DFT results

Task: estimate the optB88-vdW result for Al2Ni3As (R-3m) (on the lattice of Mg2Ni3As).
Answer: calculated band gap 0.0 eV

Experimentally, unstrained InAs0.4Sb0.6 (alloy, F-43m) has an optical gap of 0.1 eV (298 K, approximate composition of gap minimum; may be raised by Moss-Burstein shift, optical absorption).
Task: estimate the r²SCAN+D4 result for ordered InAs0.4Sb0.6 (Imm2) (-4.5% equibiaxial strain in (001)).
Answer: calculated band gap 0.0 eV

Task: estimate the r²SCAN+rVV10 result for ordered Hf0.2Ti0.8S2 (C2/m).
Answer: calculated band gap 0.3 eV

Task: estimate the DFT (LDA) result for PtGaSi (platinum gallium silicide) (F-43m).
Answer: calculated band gap 0.0 eV

Task: estimate the CAM-B3LYP result for Au2CdS2SeSiTe (Cm).
Answer: calculated band gap 3.1 eV

In the lab, CeFeGe3 (I4mm) shows a band gap of 0 eV (BaNiSn3 type, a metal, no gap).
Q: What does rSCAN give for CeFeGe3 (cerium iron germanide) (I4mm)?
A: The calculated band gap is 0.0 eV.

Q: What does hybrid DFT (HSE06) give for intermetallic Ca3Hf2ZrBi6 (C2/m)?
A: The calculated band gap is 0.0 eV.

Task: estimate the DFT-PBEsol result for intermetallic Zr3W2 (I4/mmm).
Answer: calculated band gap 0.0 eV

Task: estimate the rSCAN result for CsOsF6 (R-3m).
Answer: calculated band gap 2.2 eV

Task: estimate the r²SCAN+D3(BJ) result for KZnSb (potassium zinc antimonide) (P-6m2).
Answer: calculated band gap 0.8 eV

Q: What does DFT-PBEsol give for Mg2Sc2Zr (I4/mmm)?
A: The calculated band gap is 0.0 eV.

In the lab, Al0.25Ga0.75N (alloy) shows an optical gap of 4.2 eV (film, nanostructure, 10 K, approximate absorption edge, waveguide layer in GaN quantum dot heterostructure, photoluminescence excitation).
Q: What does DFT-PBEsol give for Ga3AlN4 (P3m1) (+2.4% biaxial strain in the (0001) plane, other dimensions held)?
A: The calculated band gap is 2.0 eV.